{"compound": "K3GaO3", "space_group": "C2/m", "method": "r2SCAN", "F_vib including zero-point energy at 50 K [meV atom⁻¹]": 45, "F_vib including zero-point energy at 100 K [meV atom⁻¹]": 42, "F_vib including zero-point energy at 200 K [meV atom⁻¹]": 26, "F_vib including zero-point energy at 298 K [meV atom⁻¹]": 1, "F_vib including zero-point energy at 600 K [meV atom⁻¹]": -117, "F_vib including zero-point energy at 1000 K [meV atom⁻¹]": -330}
{"compound": "AgAlP2S6", "space_group": "C2, no. 5", "method": "r²SCAN+rVV10", "F_vib including zero-point energy at 50 K [meV atom⁻¹]": 49, "F_vib including zero-point energy at 100 K [meV atom⁻¹]": 46, "F_vib including zero-point energy at 200 K [meV atom⁻¹]": 31, "F_vib including zero-point energy at 298 K [meV atom⁻¹]": 8, "F_vib including zero-point energy at 600 K [meV atom⁻¹]": -104, "F_vib including zero-point energy at 1000 K [meV atom⁻¹]": -309}
{"compound": "BaLa3O12Ti4", "space_group": "P1, no. 1", "method": "r²SCAN+U", "F_vib including zero-point energy at 50 K [meV atom⁻¹]": 58, "F_vib including zero-point energy at 100 K [meV atom⁻¹]": 56, "F_vib including zero-point energy at 200 K [meV atom⁻¹]": 46, "F_vib including zero-point energy at 298 K [meV atom⁻¹]": 27, "F_vib including zero-point energy at 600 K [meV atom⁻¹]": -67, "F_vib including zero-point energy at 1000 K [meV atom⁻¹]": -249}
{"compound": "hexagonal BLiMnO3", "method": "r²SCAN+U", "F_vib including zero-point energy at 50 K [meV atom⁻¹]": 92, "F_vib including zero-point energy at 100 K [meV atom⁻¹]": 91, "F_vib including zero-point energy at 200 K [meV atom⁻¹]": 84, "F_vib including zero-point energy at 298 K [meV atom⁻¹]": 71, "F_vib including zero-point energy at 600 K [meV atom⁻¹]": 1, "F_vib including zero-point energy at 1000 K [meV atom⁻¹]": -145}
{"compound": "orthorhombic SbZn", "method": "r2SCAN", "F_vib including zero-point energy at 50 K [meV atom⁻¹]": 21, "F_vib including zero-point energy at 100 K [meV atom⁻¹]": 15, "F_vib including zero-point energy at 200 K [meV atom⁻¹]": -11, "F_vib including zero-point energy at 298 K [meV atom⁻¹]": -49, "F_vib including zero-point energy at 600 K [meV atom⁻¹]": -209, "F_vib including zero-point energy at 1000 K [meV atom⁻¹]": -482}
{"compound": "Br3Sc", "space_group": "R-3, no. 148", "method": "r²SCAN+rVV10", "F_vib including zero-point energy at 50 K [meV atom⁻¹]": 24, "F_vib including zero-point energy at 100 K [meV atom⁻¹]": 18, "F_vib including zero-point energy at 200 K [meV atom⁻¹]": -8, "F_vib including zero-point energy at 298 K [meV atom⁻¹]": -45, "F_vib including zero-point energy at 600 K [meV atom⁻¹]": -201, "F_vib including zero-point energy at 1000 K [meV atom⁻¹]": -468}
{"compound": "Au2InSbSe4", "space_group": "P1", "method": "r²SCAN+rVV10", "F_vib including zero-point energy at 50 K [meV atom⁻¹]": 19, "F_vib including zero-point energy at 100 K [meV atom⁻¹]": 10, "F_vib including zero-point energy at 200 K [meV atom⁻¹]": -22, "F_vib including zero-point energy at 298 K [meV atom⁻¹]": -65, "F_vib including zero-point energy at 600 K [meV atom⁻¹]": -240, "F_vib including zero-point energy at 1000 K [meV atom⁻¹]": -534}
{"compound": "Al2ClH6LiO6", "space_group": "P6_3/mcm, no. 193", "method": "r²SCAN+rVV10", "F_vib including zero-point energy at 50 K [meV atom⁻¹]": 166, "F_vib including zero-point energy at 100 K [meV atom⁻¹]": 165, "F_vib including zero-point energy at 200 K [meV atom⁻¹]": 160, "F_vib including zero-point energy at 298 K [meV atom⁻¹]": 150, "F_vib including zero-point energy at 600 K [meV atom⁻¹]": 94, "F_vib including zero-point energy at 1000 K [meV atom⁻¹]": -26}
{"compound": "Na3BO3", "space_group": "P21/c", "method": "r2SCAN", "F_vib including zero-point energy at 50 K [meV atom⁻¹]": 75, "F_vib including zero-point energy at 100 K [meV atom⁻¹]": 74, "F_vib including zero-point energy at 200 K [meV atom⁻¹]": 64, "F_vib including zero-point energy at 298 K [meV atom⁻¹]": 47, "F_vib including zero-point energy at 600 K [meV atom⁻¹]": -42, "F_vib including zero-point energy at 1000 K [meV atom⁻¹]": -212}
{"compound": "Li2O", "space_group": "Pnma", "method": "r2SCAN", "F_vib including zero-point energy at 50 K [meV atom⁻¹]": 78, "F_vib including zero-point energy at 100 K [meV atom⁻¹]": 78, "F_vib including zero-point energy at 200 K [meV atom⁻¹]": 73, "F_vib including zero-point energy at 298 K [meV atom⁻¹]": 62, "F_vib including zero-point energy at 600 K [meV atom⁻¹]": -5, "F_vib including zero-point energy at 1000 K [meV atom⁻¹]": -148}
{"compound": "BaCa2RhO5", "space_group": "Immm", "method": "r2SCAN", "F_vib including zero-point energy at 50 K [meV atom⁻¹]": 55, "F_vib including zero-point energy at 100 K [meV atom⁻¹]": 54, "F_vib including zero-point energy at 200 K [meV atom⁻¹]": 43, "F_vib including zero-point energy at 298 K [meV atom⁻¹]": 24, "F_vib including zero-point energy at 600 K [meV atom⁻¹]": -73, "F_vib including zero-point energy at 1000 K [meV atom⁻¹]": -259}
{"compound": "ErRhSn", "space_group": "P-62m, no. 189", "method": "r2SCAN", "F_vib including zero-point energy at 50 K [meV atom⁻¹]": 21, "F_vib including zero-point energy at 100 K [meV atom⁻¹]": 15, "F_vib including zero-point energy at 200 K [meV atom⁻¹]": -11, "F_vib including zero-point energy at 298 K [meV atom⁻¹]": -48, "F_vib including zero-point energy at 600 K [meV atom⁻¹]": -207, "F_vib including zero-point energy at 1000 K [meV atom⁻¹]": -478}
{"compound": "BaN4Nb2", "space_group": "Cc, no. 9", "method": "r2SCAN", "F_vib including zero-point energy at 50 K [meV atom⁻¹]": 67, "F_vib including zero-point energy at 100 K [meV atom⁻¹]": 64, "F_vib including zero-point energy at 200 K [meV atom⁻¹]": 51, "F_vib including zero-point energy at 298 K [meV atom⁻¹]": 31, "F_vib including zero-point energy at 600 K [meV atom⁻¹]": -66, "F_vib including zero-point energy at 1000 K [meV atom⁻¹]": -250}
{"compound": "Mg3CdO4", "space_group": "Pmmm", "method": "r2SCAN", "F_vib including zero-point energy at 50 K [meV atom⁻¹]": 62, "F_vib including zero-point energy at 100 K [meV atom⁻¹]": 61, "F_vib including zero-point energy at 200 K [meV atom⁻¹]": 54, "F_vib including zero-point energy at 298 K [meV atom⁻¹]": 39, "F_vib including zero-point energy at 600 K [meV atom⁻¹]": -44, "F_vib including zero-point energy at 1000 K [meV atom⁻¹]": -211}
{"compound": "BaF6Ge2", "space_group": "C2/c, no. 15", "method": "r2SCAN", "F_vib including zero-point energy at 50 K [meV atom⁻¹]": 41, "F_vib including zero-point energy at 100 K [meV atom⁻¹]": 37, "F_vib including zero-point energy at 200 K [meV atom⁻¹]": 18, "F_vib including zero-point energy at 298 K [meV atom⁻¹]": -10, "F_vib including zero-point energy at 600 K [meV atom⁻¹]": -137, "F_vib including zero-point energy at 1000 K [meV atom⁻¹]": -364}
{"compound": "CdCu2SSnTe3", "space_group": "Cm, no. 8", "method": "r²SCAN+rVV10", "F_vib including zero-point energy at 50 K [meV atom⁻¹]": 23, "F_vib including zero-point energy at 100 K [meV atom⁻¹]": 17, "F_vib including zero-point energy at 200 K [meV atom⁻¹]": -10, "F_vib including zero-point energy at 298 K [meV atom⁻¹]": -47, "F_vib including zero-point energy at 600 K [meV atom⁻¹]": -206, "F_vib including zero-point energy at 1000 K [meV atom⁻¹]": -477}
{"compound": "FeCo6Ga5", "space_group": "Cmmm", "method": "r2SCAN", "F_vib including zero-point energy at 50 K [meV atom⁻¹]": 37, "F_vib including zero-point energy at 100 K [meV atom⁻¹]": 35, "F_vib including zero-point energy at 200 K [meV atom⁻¹]": 21, "F_vib including zero-point energy at 298 K [meV atom⁻¹]": -3, "F_vib including zero-point energy at 600 K [meV atom⁻¹]": -120, "F_vib including zero-point energy at 1000 K [meV atom⁻¹]": -334}
{"compound": "K2Ni2(SO4)3", "space_group": "P213", "method": "r²SCAN+U", "F_vib including zero-point energy at 50 K [meV atom⁻¹]": 86, "F_vib including zero-point energy at 100 K [meV atom⁻¹]": 84, "F_vib including zero-point energy at 200 K [meV atom⁻¹]": 73, "F_vib including zero-point energy at 298 K [meV atom⁻¹]": 55, "F_vib including zero-point energy at 600 K [meV atom⁻¹]": -32, "F_vib including zero-point energy at 1000 K [meV atom⁻¹]": -199}
{"compound": "AlAuTe", "space_group": "C2/m, no. 12", "method": "r²SCAN+rVV10", "F_vib including zero-point energy at 50 K [meV atom⁻¹]": 28, "F_vib including zero-point energy at 100 K [meV atom⁻¹]": 22, "F_vib including zero-point energy at 200 K [meV atom⁻¹]": -3, "F_vib including zero-point energy at 298 K [meV atom⁻¹]": -38, "F_vib including zero-point energy at 600 K [meV atom⁻¹]": -189, "F_vib including zero-point energy at 1000 K [meV atom⁻¹]": -448}
{"compound": "GeNb3S6", "space_group": "P63/mcm", "method": "r2SCAN", "F_vib including zero-point energy at 50 K [meV atom⁻¹]": 45, "F_vib including zero-point energy at 100 K [meV atom⁻¹]": 43, "F_vib including zero-point energy at 200 K [meV atom⁻¹]": 30, "F_vib including zero-point energy at 298 K [meV atom⁻¹]": 7, "F_vib including zero-point energy at 600 K [meV atom⁻¹]": -101, "F_vib including zero-point energy at 1000 K [meV atom⁻¹]": -304}
{"compound": "CrO6TeZn", "space_group": "P-31c, no. 163", "method": "r2SCAN", "F_vib including zero-point energy at 50 K [meV atom⁻¹]": 74, "F_vib including zero-point energy at 100 K [meV atom⁻¹]": 72, "F_vib including zero-point energy at 200 K [meV atom⁻¹]": 65, "F_vib including zero-point energy at 298 K [meV atom⁻¹]": 50, "F_vib including zero-point energy at 600 K [meV atom⁻¹]": -28, "F_vib including zero-point energy at 1000 K [meV atom⁻¹]": -186}
{"compound": "ordered MgSe0.5S0.5", "space_group": "I-42d, no. 122", "method": "r2SCAN", "F_vib including zero-point energy at 50 K [meV atom⁻¹]": 40, "F_vib including zero-point energy at 100 K [meV atom⁻¹]": 38, "F_vib including zero-point energy at 200 K [meV atom⁻¹]": 22, "F_vib including zero-point energy at 298 K [meV atom⁻¹]": -3, "F_vib including zero-point energy at 600 K [meV atom⁻¹]": -120, "F_vib including zero-point energy at 1000 K [meV atom⁻¹]": -335}
{"compound": "orthorhombic Bi2O5Si", "space_group": "Cmc2_1, no. 36", "method": "r2SCAN", "F_vib including zero-point energy at 50 K [meV atom⁻¹]": 68, "F_vib including zero-point energy at 100 K [meV atom⁻¹]": 65, "F_vib including zero-point energy at 200 K [meV atom⁻¹]": 53, "F_vib including zero-point energy at 298 K [meV atom⁻¹]": 33, "F_vib including zero-point energy at 600 K [meV atom⁻¹]": -64, "F_vib including zero-point energy at 1000 K [meV atom⁻¹]": -246}
{"compound": "CKN7", "space_group": "P2_1/c, no. 14", "method": "r2SCAN", "F_vib including zero-point energy at 50 K [meV atom⁻¹]": 119, "F_vib including zero-point energy at 100 K [meV atom⁻¹]": 116, "F_vib including zero-point energy at 200 K [meV atom⁻¹]": 104, "F_vib including zero-point energy at 298 K [meV atom⁻¹]": 85, "F_vib including zero-point energy at 600 K [meV atom⁻¹]": 2, "F_vib including zero-point energy at 1000 K [meV atom⁻¹]": -154}
{"compound": "NaNbO2F2", "space_group": "P21/c", "method": "r2SCAN", "F_vib including zero-point energy at 50 K [meV atom⁻¹]": 58, "F_vib including zero-point energy at 100 K [meV atom⁻¹]": 56, "F_vib including zero-point energy at 200 K [meV atom⁻¹]": 45, "F_vib including zero-point energy at 298 K [meV atom⁻¹]": 25, "F_vib including zero-point energy at 600 K [meV atom⁻¹]": -73, "F_vib including zero-point energy at 1000 K [meV atom⁻¹]": -259}
{"compound": "O7W2Y2", "space_group": "C2/m, no. 12", "method": "r²SCAN+U", "F_vib including zero-point energy at 50 K [meV atom⁻¹]": 63, "F_vib including zero-point energy at 100 K [meV atom⁻¹]": 62, "F_vib including zero-point energy at 200 K [meV atom⁻¹]": 52, "F_vib including zero-point energy at 298 K [meV atom⁻¹]": 34, "F_vib including zero-point energy at 600 K [meV atom⁻¹]": -56, "F_vib including zero-point energy at 1000 K [meV atom⁻¹]": -231}
{"compound": "Ag6SiO4(SO4)", "space_group": "I41/amd", "method": "r2SCAN", "F_vib including zero-point energy at 50 K [meV atom⁻¹]": 64, "F_vib including zero-point energy at 100 K [meV atom⁻¹]": 60, "F_vib including zero-point energy at 200 K [meV atom⁻¹]": 44, "F_vib including zero-point energy at 298 K [meV atom⁻¹]": 20, "F_vib including zero-point energy at 600 K [meV atom⁻¹]": -90, "F_vib including zero-point energy at 1000 K [meV atom⁻¹]": -291}
{"compound": "As2CaCo2", "space_group": "I4/mmm, no. 139", "method": "r2SCAN", "F_vib including zero-point energy at 50 K [meV atom⁻¹]": 34, "F_vib including zero-point energy at 100 K [meV atom⁻¹]": 32, "F_vib including zero-point energy at 200 K [meV atom⁻¹]": 16, "F_vib including zero-point energy at 298 K [meV atom⁻¹]": -11, "F_vib including zero-point energy at 600 K [meV atom⁻¹]": -135, "F_vib including zero-point energy at 1000 K [meV atom⁻¹]": -358}
{"compound": "chalcopyrite As2GeMg", "method": "r2SCAN", "F_vib including zero-point energy at 50 K [meV atom⁻¹]": 35, "F_vib including zero-point energy at 100 K [meV atom⁻¹]": 31, "F_vib including zero-point energy at 200 K [meV atom⁻¹]": 13, "F_vib including zero-point energy at 298 K [meV atom⁻¹]": -15, "F_vib including zero-point energy at 600 K [meV atom⁻¹]": -143, "F_vib including zero-point energy at 1000 K [meV atom⁻¹]": -373}
{"compound": "AsGeS", "space_group": "Pnna, no. 52", "method": "r²SCAN+rVV10", "F_vib including zero-point energy at 50 K [meV atom⁻¹]": 37, "F_vib including zero-point energy at 100 K [meV atom⁻¹]": 33, "F_vib including zero-point energy at 200 K [meV atom⁻¹]": 16, "F_vib including zero-point energy at 298 K [meV atom⁻¹]": -12, "F_vib including zero-point energy at 600 K [meV atom⁻¹]": -139, "F_vib including zero-point energy at 1000 K [meV atom⁻¹]": -366}
{"compound": "S2Se2SiSr2", "space_group": "P2_1/m, no. 11", "method": "r²SCAN+rVV10", "F_vib including zero-point energy at 50 K [meV atom⁻¹]": 35, "F_vib including zero-point energy at 100 K [meV atom⁻¹]": 30, "F_vib including zero-point energy at 200 K [meV atom⁻¹]": 9, "F_vib including zero-point energy at 298 K [meV atom⁻¹]": -22, "F_vib including zero-point energy at 600 K [meV atom⁻¹]": -160, "F_vib including zero-point energy at 1000 K [meV atom⁻¹]": -400}
{"compound": "Al2O6W", "space_group": "P4_2/mnm, no. 136", "method": "r2SCAN", "F_vib including zero-point energy at 50 K [meV atom⁻¹]": 84, "F_vib including zero-point energy at 100 K [meV atom⁻¹]": 83, "F_vib including zero-point energy at 200 K [meV atom⁻¹]": 78, "F_vib including zero-point energy at 298 K [meV atom⁻¹]": 67, "F_vib including zero-point energy at 600 K [meV atom⁻¹]": 1, "F_vib including zero-point energy at 1000 K [meV atom⁻¹]": -139}